DFT-r2SCAN gives barium bismuth sulfide (Ba₈Bi₅S) [I-4] a volume of 41.9 Å^3/atom.
r2SCAN+rVV10 predicts that the (20-1) surface plane of Mg-Tl compound Mg₇Tl₅ [C2/m] has an E_surf of 0.65 J/m^2.